Simulation summary

Calculations on an O vacancy near the a-Al₂O₃/monolayer-MoS₂ interface (within a-Al₂O₃, 5.3 Å beyond interface 2, first shell of 3 Al) with HSE06+D3(BJ) (remark: one site in one model) yield a net spin moment (charge state +2) of 0.00 μB and a shortest distance across the vacancy, Al-Al (charge state +2) of 3.15 Å.
With HSE06, we obtain for substitutional N on an O site near the amorphous SiO₂/amorphous InGaZnO₄ interface (mixed Ga/In/Zn coordination (1/1/1), 6.5 Å inside a-InGaZnO₄ from interface 1) (remark: one site in one model) a net spin moment (charge state +2) of 1 μB, a length of the N atom's shortest bond, to O (charge state +2) of 1.334 Å, an intrinsic atomic orbital (IAO) charge of the N atom (charge state +2) of -0.30 e and a largest Hirshfeld spin of one atom, on N (charge state +2) of 0.61 μB.
With HSE06, we obtain for CH group replacing one S atom in a suspended 1T-PtS₂ monolayer (remark: such sites, shapes and spins missed their lab check) a net spin moment (charge +1) of 0.0 μB, a net spin moment (charge 0) of 1 μB and a net spin moment (charge -1) of 0.0 μB.
With HSE06, we obtain for an O vacancy next to 2 substitutional N on 2 neighboring O sites, near the interface of amorphous Al₂O₃ on amorphous In₃GaZn₂O₈ (0.4 Å from interface 1 on the amorphous In₃GaZn₂O₈ side) (remark: one site in one model; involves a charge at which two N have bonded as N2 or its anion) a net spin moment (charge state +5) of 1 μB and a largest Hirshfeld spin of one atom, on N (charge state +5) of 0.58 μB.